Computed values

band alignment (HSE06, as a correction to r²SCAN) predicts that the (001) facet of LaMg₂O₆Ta (space group P4₂/n, tetragonal) (against: GaAs) (remark: about 1.8 eV less on a face of like energy) has an E_CBM − E_CBM(GaAs) at the HSE06 level of 3.46 eV.
band alignment (HSE06, as a correction to r²SCAN+U) gives the (010) facet of CaNiO₆TaY (space group Pc, monoclinic) (against: GaAs) (remark: about 0.4 eV more on a face of like energy) an E_CBM − E_CBM(GaAs) at the HSE06 level of 1.40 eV and a HSE06 limiting barrier height from GaAs at the most stable surface of 1.40 eV.